Calculated properties

Al substituting for Si near the SiO2/Al0.25Ga0.75N interfaces on both polar faces (1.7 Å into the amorphous SiO2 from interface 1, the metal face, (0001), of Al0.25Ga0.75N against SiO2, at a site bonded to 4 O) was studied in HSE (remark: one site in one model; this method missed its lab check), where its transition level above valence band of Al0.25Ga0.75N (0/-1) equals 0.94 eV, its transition level below conduction band of Al0.25Ga0.75N (0/-1) equals 2.78 eV, its transition level above valence band of amorphous SiO2 (0/-1) equals 1.94 eV and its transition level below conduction band of amorphous SiO2 (0/-1) equals 5.53 eV. an Sb atom on the Si site of a Si dangling bond backed by three N, near the interface of Si3N4 on the polar faces of Al0.25Ga0.75N (5.1 Å into the amorphous Si3N4 from interface 2, the N face, (000-1), of Al0.25Ga0.75N against Si3N4) was studied in HSE (remark: one site in one model; a metastable level; involves a charge at which the stack's own anions bond to each other; this method missed its lab check), where its transition level above valence band of Al0.25Ga0.75N (+2/+1) equals 1.44 eV.